A neutral copper-on-palladium antisite defect in intermetallic Sc4Pt2PdCu (R-3m, #166) (32 atoms per supercell, pure elements as reference) was studied in DFT (PBEsol), where its defect formation energy equals 1.18 eV.

Within DFT (PBEsol), a neutral Si vacancy in HfGe2SiO8 (Pm) (48-atom cell, from the pure elements) is found to have a defect formation energy of 13.24 eV.

Within r2SCAN+rVV10, a neutral silver interstitial defect in 4H-carborundum (72 atoms per supercell, pure elements as reference) is found to have a defect formation energy of 11.25 eV.

A neutral titanium-on-gold antisite defect (next to 2 Au, 2 Ti and 8 Zn) in intermetallic TiAu2Zn2 (Cmcm, #63) (30 atoms per supercell, pure elements as reference) was studied in DFT-LDA (remark: doubtful: it includes the strain energy of another functional's geometry), where its defect formation energy equals 0.85 eV.